| formula | space group | case | method | remark | result |
|---|---|---|---|---|---|
| W2MoGe2Si4 | Fmm2 | (100) surface, 9.2 Å film | PBEsol | - | density of states within about 0.2 eV of the Fermi energy 0.591 states/eV per atom |
| Bi2Sn3 (0001) | P-3m1 | 21.0 Å thick | PBE | doubtful: the k-mesh, or the interpolation on it, may be too coarse | density of states within about 0.2 eV of the Fermi energy 0.491 states/eV per atom |
| Ge5Si2C | P3m1 | - | LDA | - | density of states within about 0.2 eV of the Fermi energy 0.083 states/eV per atom |
| CGeSi6 (11-20) | P3m1 | 5.5 Å thick | PBE | - | density of states within about 0.2 eV of the Fermi energy 0.280 states/eV per atom |
| InLi3 (110) | Fm-3m | 9.4 Å thick | WC | doubtful | density of states within about 0.2 eV of the Fermi energy 0.449 states/eV per atom |
| Sn3H | - | nanosheet | PBEsol | - | density of states within about 0.2 eV of the Fermi energy 0.028 states/eV per atom |
| copper | - | slab model of the (001) surface, ~7 Å thick | PBE | - | density of states within about 0.2 eV of the Fermi energy 0.353 states/eV per atom |
| molybdenum monoarsenide (110) | I41md | 7.1 Å thick | PBE | - | density of states within about 0.2 eV of the Fermi energy 0.957 states/eV per atom |
| PtSeTe | P3m1 | (11-20) surface, 5.9 Å film | LDA | doubtful | density of states within about 0.2 eV of the Fermi energy 0.393 states/eV per atom |
| indium (110) | I4/mmm | 14.6 Å thick | r²SCAN | - | density of states within about 0.2 eV of the Fermi energy 0.371 states/eV per atom |
| MnP-type platinum monogermanide (100) | - | 8.7 Å thick | PBEsol | - | density of states within about 0.2 eV of the Fermi energy 0.451 states/eV per atom |
| AgCa (001) | Cmcm | 18.3 Å thick | LDA | - | density of states within about 0.2 eV of the Fermi energy 0.555 states/eV per atom |
| NiRu | P4/mmm | (101) surface, 12.7 Å film | PBE | - | density of states within about 0.2 eV of the Fermi energy 1.556 states/eV per atom |
| orthorhombic copper germanium selenide (100) | - | 6.1 Å thick | PBE+D3(BJ) | - | density of states within about 0.2 eV of the Fermi energy 0.394 states/eV per atom |
| La2PI2 | P-3m1 | nanosheet, thickness of 3 layers | LDA (VWN) | - | density of states within about 0.2 eV of the Fermi energy 0.368 states/eV per atom |
| NbTiGe2 (010) | Cmmm | 4.7 Å thick | RPBE | - | density of states within about 0.2 eV of the Fermi energy 0.663 states/eV per atom |
| TiHfCSi (100) | Pmn21 | 6.1 Å thick | PBEsol | - | density of states within about 0.2 eV of the Fermi energy 0.853 states/eV per atom |
| MoSiO4 | Cmmm | - | PBEsol | - | density of states within about 0.2 eV of the Fermi energy 0.335 states/eV per atom; GH 163.2 GPa; VRH-averaged elastic modulus E 413.2 GPa |
| B19 IrW (100) | Pmma | 11.1 Å thick | r²SCAN | - | density of states within about 0.2 eV of the Fermi energy 0.664 states/eV per atom |
| HfZrSi2 | P21/m | (010) surface, 3.8 Å film | WC | doubtful | density of states within about 0.2 eV of the Fermi energy 0.598 states/eV per atom |
| W5Mo (010) | Cmmm | 6.7 Å thick | PBE | - | density of states within about 0.2 eV of the Fermi energy 0.882 states/eV per atom |
| ZnPtY2 (110) | P4/mmm | 5.0 Å thick | r²SCAN | - | density of states within about 0.2 eV of the Fermi energy 0.856 states/eV per atom |
| Ni2CoMnB2 (110) | Fmm2 | 3.6 Å thick | PBEsol | - | density of states within about 0.2 eV of the Fermi energy 0.881 states/eV per atom; maximum spin magnetic moment on a single atom 3.261 Bohr magnetons |
| PdNiSi2 | - | (010) film, about 12 Å thick (on the ordered crystal's own axes) | PBEsol | - | density of states within about 0.2 eV of the Fermi energy 0.456 states/eV per atom |
| WMoSi4 | - | (100) film, about 8 Å thick ({001} on the underlying tetragonal axes), with As for the outermost Si | LDA | - | density of states within about 0.2 eV of the Fermi energy 0.734 states/eV per atom |
| Li | - | (110) film, about 11 Å thick, with Cd for the outermost Li | r²SCAN | - | density of states within about 0.2 eV of the Fermi energy 0.483 states/eV per atom |
| ordered NbAs0.5P0.5 (010) | Imm2 | 10.1 Å thick | PBE | - | density of states within about 0.2 eV of the Fermi energy 0.535 states/eV per atom |
| boron nitride | - | slab model of the (110) surface, thickness of about 8 Å, with substitution of the outermost B by Ga | revPBE | - | density of states within about 0.2 eV of the Fermi energy 0.201 states/eV per atom |
| NiCo2Fe3 | Cmmm | - | PBE | - | density of states within about 0.2 eV of the Fermi energy 0.982 states/eV per atom; spin polarization ratio near the Fermi energy -71.90 %; maximum spin magnetic moment on a single atom 2.736 Bohr magnetons |
| AlNiCo (11-20) | P3m1 | 5.2 Å thick | PBEsol | - | density of states within about 0.2 eV of the Fermi energy 1.103 states/eV per atom; spin polarization ratio near the Fermi energy -58.17 %; maximum spin magnetic moment on a single atom 1.508 Bohr magnetons |
| TaZr2C2N | I4/mmm | - | LDA | - | density of states within about 0.2 eV of the Fermi energy 0.289 states/eV per atom |
| GaHf2 (101) | I4/mcm | 6.2 Å thick | PBE | - | density of states within about 0.2 eV of the Fermi energy 0.803 states/eV per atom |